bare monoclinic HfO2(-111), ordered monolayer of the alcohol C8H18O (R-OH → RO* + H*, R = octyl, H* on a surface anion), 4.58 molecules per nm², 2 per cell
functional: BEEF-vdW on rev-vdW-DF2 geometries
remark: not checked against measurements; protons moved, so the layer isn't quite the equation's product
ΔE_rxn per molecule (vs uncoated surface + gas, negative if favourable): -1.37 eV

wurtzite aluminum nitride (space group P6_3mc), silicon-boron pair (Si_Al–B_Al), most stable configuration of each charge state
functional: DD-r2SCAN
remark: not checked against measurements
lowest eigenvalue of the elastic dipole tensor in charge state 0 (positive for lattice expansion): -16.3 eV
intermediate principal elastic dipole component, charge 0 (sign convention: positive = expansive): -13.3 eV
P1 in the 0 charge state (elastic dipole principal values ordered P1 ≥ P2 ≥ P3, positive for dilatation of the crystal): -1.1 eV

bulk Al2O3 (space group R-3c), etch reaction 1/2 Al2O3(s) + 3 HCl(g) + 2 PMe3(g) → AlCl3(PMe3)2(g) + 1.5 H2O(g)
functional: HSE06-D3(BJ)//r2SCAN+rVV10
remark: only r2SCAN+rVV10 has a lab check's verdict
overall reaction energy, normalised to the number of atoms removed: -1.06 eV

N_O in a-InGaZnO4, threefold O site in the pristine host, with Zn at 1.96 Å and In at 2.03 and 2.08 Å
functional: r2SCAN meta-GGA
remark: a learned potential made the glass; not checked against measurements, and a related check on crystals missed; a single hole may be bound too weakly; one site in one model; the holes would rather be in the valence band
(0/+1) defect level below the bottom of the conduction band: 1.32 eV
(0/+1) defect level above the top of the valence band: -0.06 eV

one adsorbed magnesium atom on the (0001) surface of Mg
functional: transition-state theory on r2SCAN+rVV10
remark: this method missed its lab check on barriers; only a scale, as the barrier is under 3 kT
single-path hopping rate in the most favourable direction at 25 °C: 1e+12 s⁻¹
single-path hopping rate in the most favourable direction at 100 °C: 1.2e+12 s⁻¹
single-path hopping rate in the most favourable direction at 250 °C: 1.4e+12 s⁻¹
single-path hopping rate in the most favourable direction at 400 °C: 1.6e+12 s⁻¹

clean RuAl(110) surface, surface Ru atom (bonded to 6 Al and 4 Ru, and to N of the adsorbate; 0.1 Å above the adsorbate-free surface's top heavy atom) beside intact adsorbed aniline, adsorbate coverage of 1.00 per nm²
functional: RPBE ΔSCF on r2SCAN+rVV10 geometries
remark: its lab check passed, but had no case like this
ΔBE(Ru 3d5/2) vs. the substrate peak: 0.11 eV

H-terminated Ge(111), reaction Si3H8(g) + H* → Si2H5* + SiH4(g) (exchange with a surface group; the molecule's Si atom gives one of its own H atoms to the leaving group, and takes the surface's) at a surface Ge atom, lateral cell area of 1.25 nm²
functional: rev-vdW-DF2//r2SCAN+rVV10
remark: not checked against measurements
adsorption energy before reaction (negative if bound): -0.30 eV
energy change on going from the separated reactants to the separated products: -0.52 eV
reaction energy excluding product desorption (separated reactants to adsorbed products): -0.69 eV
desorption energy E_des (gaseous product): 0.18 eV

*CH3CH2OH → *CH3CHOH + *H on Ir(111) predosed with fluorine to 11.6 atoms nm⁻², lateral cell area: 1.03 nm²
functional: optB88-vdW//rev-vdW-DF2
remark: not checked against measurements
energy of reaction with all species adsorbed separately: 0.02 eV